Calculated properties

Task: estimate the PBEsol result for a neutral Ta-on-Ir antisite in TaIrZn2 (I-4m2) (32-atom cell, from the pure elements).
Answer: defect formation energy 3.0 eV

Task: estimate the optB88-vdW result for the neutral Hf vacancy (site 1 of 2) in Hf₂Zr₂NbS₁₀ (P3m1) (45-atom supercell, referenced to the pure elements) (remark: doubtful: it includes the strain energy of another functional's geometry).
Answer: defect formation energy 7.8 eV

Task: estimate the LDA result for the neutral As vacancy (6-fold site) in K₇TaAs₄ (Pmn2₁) (24-atom supercell, referenced to the pure elements) (remark: doubtful: it includes the strain energy of another functional's geometry).
Answer: defect formation energy 3.4 eV

Q: What does r2SCAN give for a neutral Br vacancy in CsO4Br (I41/amd) (24-atom cell, from the pure elements)?
A: The defect formation energy is 0.4 eV.

Q: What does r²SCAN+SOC give for the neutral Sb vacancy in ordered Sn₂SbTe₀.₅Se₀.₅ (Fmm2) (32-atom supercell, referenced to the pure elements) (remark: doubtful: it includes the strain energy of another functional's geometry)?
A: The defect formation energy is 0.7 eV.

Q: What does PBEsol give for the neutral O vacancy (next to 2 Ru) in VRuMo₂O₁₀ (P4) (28-atom supercell, referenced to the pure elements)?
A: The defect formation energy is 3.6 eV.

Q: What does PET-MAD-S 1.6 (machine-learned potential) give for the neutral Al vacancy (next to 3 Ni and 3 Pt) in Pt₂NiCuAl₆ (P3m1) (30-atom supercell, referenced to the pure elements)?
A: The defect formation energy is 2.5 eV.

Task: estimate the HSE06 result for the neutral Sr vacancy in Ba₈Sr₆Ir (R3̄) (30-atom supercell, referenced to the pure elements) (remark: doubtful: it includes the strain energy of another functional's geometry).
Answer: defect formation energy 0.9 eV

Q: What does PBEsol give for the neutral Au vacancy in AuAg₂ (I4/mmm) (supercell of 27 atoms, under gold-rich conditions)?
A: The defect formation energy is 0.9 eV.

Task: estimate the PET-OMAD-S (machine-learned potential) result for the neutral S vacancy (site 2 of 3) in Sn₃PtS₇Te (R3m) (24-atom supercell, referenced to the pure elements).
Answer: defect formation energy 1.4 eV

Q: What does HSE06 give for the neutral In vacancy (next to 10 In and 2 Mg) in MgIn₇ (Fm3̄m) (supercell of 32 atoms, under magnesium-rich conditions) (remark: doubtful: it includes the strain energy of another functional's geometry)?
A: The defect formation energy is 0.1 eV.

Task: estimate the HSE06 result for neutral antisite Mg on the Ru sublattice in Mg₃Y₄Ru₂ (P2/m) (36-atom supercell, referenced to the pure elements) (remark: doubtful: it includes the strain energy of another functional's geometry).
Answer: defect formation energy 1.2 eV

Task: estimate the HSE06 result for the neutral Zr vacancy (site 2 of 4) in HfZr₄TiN₆ (P3m1) (36-atom supercell, referenced to the pure elements) (remark: doubtful: it includes the strain energy of another functional's geometry).
Answer: defect formation energy 3.1 eV

Q: What does PET-OMat-S (machine-learned potential) give for a neutral Sn-on-Cu antisite (site 1 of 4) in PdAgCu4Sn2 (Pm) (32-atom cell, from the pure elements)?
A: The defect formation energy is 0.6 eV.

Q: What does LAK give for the neutral Kr interstitial in ordered SnS₁.₅Se₀.₅ (P3m1) (24-atom supercell, referenced to the pure elements) (remark: doubtful: it includes the strain energy of another functional's geometry)?
A: The defect formation energy is 3.6 eV.

Task: estimate the r2SCAN result for a neutral Y vacancy (3-fold site) in Y10Ga3As3 (P-62m) (32-atom cell, from the pure elements).
Answer: defect formation energy 2.4 eV

Task: estimate the r2SCAN result for a neutral Ag interstitial in caesium silver iron chloride double perovskite (40-atom supercell, referenced to the pure elements) (remark: not the ground state).
Answer: defect formation energy 1.1 eV

Task: estimate the PBEsol result for the neutral B vacancy in SrB₂NbO₆ (R3̄) (30-atom supercell, referenced to the pure elements).
Answer: defect formation energy -0.8 eV

Q: What does OFR2 give for neutral antisite Sn on the Pd sublattice (site 2 of 5) in NbPd₁₂Sn₃ (P4/mmm) (32-atom supercell, referenced to the pure elements) (remark: doubtful: it includes the strain energy of another functional's geometry)?
A: The defect formation energy is 2.0 eV.

Q: What does SevenNet-l3i5 (machine-learned potential) give for neutral antisite Se on the Sb sublattice (next to 1 S) in Sb₆S₂Se₂Te₅ (P1̄) (30-atom supercell, referenced to the pure elements) (remark: doubtful: it includes the strain energy of another functional's geometry)?
A: The defect formation energy is 0.8 eV.

Task: estimate the SevenNet-0+D3(BJ) (machine-learned potential) result for the neutral S vacancy (site 5 of 6) in ordered Hf₀.₇₅Zr₀.₂₅S₁.₅Se₀.₅ (P3m1) (36-atom supercell, referenced to the pure elements).
Answer: defect formation energy 3.5 eV

Q: What does HSE06 give for the neutral Ba vacancy in Na₂Ba₂UO₂S₄ (P1̄) (44-atom supercell, referenced to the pure elements) (remark: doubtful: it includes the strain energy of another functional's geometry)?
A: The defect formation energy is 6.2 eV.

Q: What does r2SCAN give for the neutral O interstitial in ScRh₃C (Pm3̄m) (35-atom supercell, referenced to the pure elements)?
A: The defect formation energy is -1.4 eV.

Task: estimate the PBEsol result for a neutral Ti vacancy (site 3 of 3) in Ti4Ni2P3 (Amm2) (36-atom cell, from the pure elements).
Answer: defect formation energy 3.0 eV

Q: What does r²SCAN+rVV10 give for the neutral Cu vacancy in Mn₂CuGe (P4/mmm) (32-atom supercell, referenced to the pure elements)?
A: The defect formation energy is 0.9 eV.

Q: What does SCAN+rVV10 give for a neutral Ag vacancy (site 3 of 3) in Au4Ag3Bi (Pmma) (32-atom cell, from the pure elements) (remark: doubtful: it includes the strain energy of another functional's geometry)?
A: The defect formation energy is 0.4 eV.

Task: estimate the LAK result for a neutral Bi vacancy in AuNiBi (F-43m) (24-atom cell, from the pure elements) (remark: doubtful: it includes the strain energy of another functional's geometry).
Answer: defect formation energy 1.0 eV

Q: What does PBEsol give for the neutral H interstitial in zirconium trialuminide (ZrAl₃) (C2/m) (supercell of 32 atoms, under aluminum-rich conditions) (remark: doubtful: it relaxed to a cell whose proportions differ from the given one's by over 8%)?
A: The defect formation energy is 0.2 eV.

Task: estimate the HSE06 result for the neutral Sb vacancy in Na₃Ba₃AsSb₂ (P6̄2m) (27-atom supercell, referenced to the pure elements) (remark: doubtful: it includes the strain energy of another functional's geometry).
Answer: defect formation energy 4.0 eV

Task: estimate the LDA result for the neutral Ir vacancy (next to 5 Ir and 7 Rh) in Ir₂Rh₃ (P1̄) (supercell of 30 atoms, under rhodium-rich conditions) (remark: doubtful: it includes the strain energy of another functional's geometry).
Answer: defect formation energy 2.6 eV

Q: What does AM05 give for neutral antisite S on the Sn sublattice (next to 2 S and 4 Te) in Sn₃Ge₃STe₅ (P1) (24-atom supercell, referenced to the pure elements) (remark: doubtful: it includes the strain energy of another functional's geometry)?
A: The defect formation energy is 1.4 eV.

Task: estimate the MACE-MPA-0 (machine-learned potential) result for a neutral Al interstitial in LaPtAlO₆ (P312) (27-atom supercell, referenced to the pure elements).
Answer: defect formation energy -8.0 eV